First-principles data

According to r2SCAN+rVV10, W(110) [Im-3m] deposited on MnGa(101) [P4/mmm], coincidence cell 2 has a work of separation of 4.12 J/m², a shortest distance across of 2.59 Å and a contact potential of 0.367 eV. At the r2SCAN+rVV10 level, P63/mmc LiNbO2(0001) on Pca21 HfO2(210) shows a work of separation of 1.72 J/m², a shortest distance across of 1.76 Å and an interface dipole of -2.36 eV. According to r2SCAN+rVV10, P4/nmm LaOF(101) on Cmcm BaZnOS(011), fit 2 has a work of separation of 0.714 J/m², a shortest distance across of 2.03 Å and an interface dipole of -0.537 eV. According to r2SCAN+rVV10, AlInN2(100) [Pmc21] [wurtzite (11-20)] deposited on B6P(01-12) [R-3m] has a work of separation of 3.59 J/m², a shortest distance across of 1.52 Å and an interface dipole of -0.660 eV. According to r2SCAN+rVV10, MoO3(100) [Pnma] deposited on HfS2(0001) [P-3m1] has a work of separation of 0.175 J/m², a shortest distance across of 3.04 Å and an interface dipole of 0.419 eV. According to r2SCAN+rVV10, CuScO2(10-10) [P63/mmc] deposited on BaHCl(101) [P4/nmm] has a work of separation of 0.642 J/m², a shortest distance across of 2.06 Å and an interface dipole of 0.0103 eV. At the r2SCAN+rVV10 level, Co2MnGe(111) [Fm-3m] deposited on Sc2O2S(0001) [P63/mmc] (remark: this method failed a lab check: work of separation) shows a work of separation of 1.24 J/m². At the r2SCAN+rVV10 level, P63/mmc Ti2AlC(0001) on R-3m Sb2Te3(0001) (remark: this method failed a lab check: work of separation) shows a work of separation of 2.12 J/m². According to r2SCAN+rVV10, BaTiO3(110) [P4mm] deposited on SnO2(110) [P42/mnm], coincidence cell 2 has a work of separation of 1.62 J/m², a shortest distance across of 2.03 Å and an interface dipole of -1.60 eV. According to r2SCAN+rVV10, In(001) [I4/mmm] deposited on Ru(0001) [P63/mmc] has a work of separation of 2.91 J/m², a shortest distance across of 2.70 Å and a contact potential of -1.12 eV. According to r2SCAN+rVV10, Fm-3m TbN(100) on Fd-3m Ge(111), fit 3 has a work of separation of 1.35 J/m², a shortest distance across of 1.98 Å and an interface dipole of -2.12 eV. At the r2SCAN+rVV10 level, PtO2(010) [Pnnm] deposited on Si(110) [Fd-3m] shows a work of separation of 4.76 J/m², a shortest distance across of 1.63 Å and an interface dipole of 2.73 eV. According to r2SCAN+rVV10, NiTe2(0001) [P-3m1] deposited on PtSi(011) [Pnma] has a work of separation of 1.14 J/m², a shortest distance across of 2.56 Å and a contact potential of -0.404 eV. At the r2SCAN+rVV10 level, Nb(110) [Im-3m] deposited on LaVO4(001) [P21/c], coincidence cell 3 (remark: this method failed a lab check: work of separation) shows a work of separation of 2.21 J/m². According to r2SCAN+rVV10, Ag(110) [Fm-3m] deposited on As2Se3(010) [P21/c], coincidence cell 2 (remark: this method failed a lab check: work of separation) has a work of separation of 0.768 J/m². According to r2SCAN+rVV10, Sb2S3(100) [Pnma] deposited on MgF2(100) [P42/mnm] has a work of separation of 0.198 J/m², a shortest distance across of 2.82 Å and an interface dipole of -0.710 eV. At the r2SCAN+rVV10 level, Mo3B2(100) [P4/mbm] deposited on BiO2(11-1) [C2/c] (remark: this method failed a lab check: work of separation) shows a work of separation of 4.91 J/m². According to r2SCAN+rVV10, Sb2Se3(101) [Pnma] deposited on Mg3P2(110) [Ia-3] has a work of separation of 0.576 J/m², a shortest distance across of 2.28 Å and an interface dipole of 0.653 eV. According to r2SCAN+rVV10, Ge(110) [Fd-3m] deposited on NaCl(100) [Fm-3m], coincidence cell 2 has a work of separation of 0.227 J/m², a shortest distance across of 3.04 Å and an interface dipole of 0.347 eV. At the r2SCAN+rVV10 level, VTc(110) [Pm-3m] deposited on Ru(10-10) [P63/mmc], coincidence cell 4 shows a work of separation of 5.89 J/m², a shortest distance across of 2.20 Å and a contact potential of -0.132 eV. At the r2SCAN+rVV10 level, GaSe(0001) [P-6m2] deposited on Na2PtO2(001) [Immm], coincidence cell 3 shows a work of separation of 0.382 J/m², a shortest distance across of 3.09 Å and an interface dipole of 1.26 eV. According to r2SCAN+rVV10, Pm-3m CuAu3(111) on P-6m2 WC(11-20) has a work of separation of 3.33 J/m², a shortest distance across of 2.14 Å and a contact potential of 0.279 eV. At the r2SCAN+rVV10 level, AlAs(110) [F-43m] deposited on K3P(10-10) [P63/mmc] shows a work of separation of 0.484 J/m², a shortest distance across of 2.46 Å and an interface dipole of 2.46 eV. According to r2SCAN+rVV10, LaP(100) [Fm-3m] deposited on InP(110) [F-43m], coincidence cell 2 has a work of separation of 0.682 J/m², a shortest distance across of 2.22 Å and an interface dipole of -0.555 eV.